Computed values

- ZnInGaO₄ [R3m], tungsten substitutional on gallium: HSE distance between W and its nearest neighbor O in the +3 charge state 1.81 Å, off-center displacement of W (charge state +3) 0.01 Å, distance between W and its nearest neighbor O in the +2 charge state 1.81 Å, off-center displacement of W (charge state +2) 0.07 Å, distance between W and its nearest neighbor O in the +1 charge state 1.91 Å, off-center displacement of W (charge state +1) 0.02 Å
- HfZrO₄ [P2₁], tungsten substitutional on hafnium, chemically ordered alloy: DD-RSH-CAM distance between W and its nearest neighbor O in the +2 charge state 1.80 Å, off-center displacement of W (charge state +2) 0.03 Å, distance between W and its nearest neighbor O in the +1 charge state 1.92 Å, off-center displacement of W (charge state +1) 0.03 Å, distance between W and its nearest neighbor O in the 0 charge state 2.02 Å, off-center displacement of W (charge state 0) 0.05 Å
- cubic Y2O3 [Ia-3], interstitial W: r²SCAN distance between W and its nearest neighbor O in the +6 charge state 1.92 Å, distance between W and its nearest neighbor O in the +5 charge state 1.96 Å, distance between W and its nearest neighbor O in the +4 charge state 2.02 Å, distance between W and its nearest neighbor O in the +3 charge state 2.13 Å, distance between W and its nearest neighbor O in the +2 charge state 2.17 Å, distance between W and its nearest neighbor O in the +1 charge state 2.23 Å
- cubic Sc2O3 [Ia-3], W on Sc's site, on the 8a site with 6 O neighbours at a mean 2.12 Å: r²SCAN distance between W and its nearest neighbor O in the +3 charge state 1.92 Å, off-center displacement of W (charge state +3) 0.01 Å, distance between W and its nearest neighbor O in the +1 charge state 2.03 Å, off-center displacement of W (charge state +1) 0.00 Å, distance between W and its nearest neighbor O in the 0 charge state 2.13 Å, off-center displacement of W (charge state 0) 0.00 Å
- α-SnO [P4/nmm], tungsten substitutional on tin: HSE distance between W and its nearest neighbor O in the +2 charge state 1.88 Å, off-center displacement of W (charge state +2) 0.52 Å
- m-HfO₂, tungsten substitutional on hafnium: r²SCAN distance between W and its nearest neighbor O in the -1 charge state 2.05 Å, off-center displacement of W (charge state -1) 0.11 Å
- polar orthorhombic ZrO₂, tungsten substitutional on zirconium: r²SCAN distance between W and its nearest neighbor O in the 0 charge state 2.04 Å, off-center displacement of W (charge state 0) 0.06 Å, distance between W and its nearest neighbor O in the -1 charge state 2.07 Å, off-center displacement of W (charge state -1) 0.32 Å, distance between W and its nearest neighbor O in the -3 charge state 2.03 Å, off-center displacement of W (charge state -3) 0.74 Å
- ferroelectric LiNbO₃ [R3c], tungsten substitutional on niobium: r²SCAN distance between W and its nearest neighbor O in the +1 charge state 1.81 Å, off-center displacement of W (charge state +1) 0.03 Å, distance between W and its nearest neighbor O in the 0 charge state 1.82 Å, off-center displacement of W (charge state 0) 0.09 Å